First-principles data

MgCdZn2Se4 (I-42m) by PBEsol → formation energy -0.8 eV per atom
Zr2TaNb5S12 (P1) by vdW-DF-C09 (remark: doubtful: it includes the strain energy of another functional's geometry) → formation energy -1.4 eV per atom
Sc3AlC (P63/mmc) by PBEsol → formation energy -0.5 eV per atom
Sn2Pb2S3Se (Pmmm) by PET-OMat-S (machine-learned potential) → formation energy -0.5 eV per atom
AgBiW2O8 (silver bismuth tungstate) (P-1) by PBEsol → formation energy -1.7 eV per atom
La2YCu3O6 (C2/m) by HSE06 → formation energy -2.5 eV per atom
Zr2CO (R-3m) by LDA → formation energy -2.1 eV per atom
Cu2ZnSiSe2Te2 (C2) by PET-OMat-S (machine-learned potential) → formation energy -0.3 eV per atom
LiTiPdGa (F-43m) by RPA@r2SCAN → formation energy -0.6 eV per atom
Ag4Pd4Ge (I4/mmm) by PBEsol → formation energy -0.1 eV per atom
HfZr2Ta3Mn6 (Cmmm) by PBEsol (remark: doubtful: it relaxed to a cell whose proportions differ from the given one's by over 8%) → formation energy -0.2 eV per atom
SrAg5Zn (I-4m2) by PBEsol → formation energy -0.1 eV per atom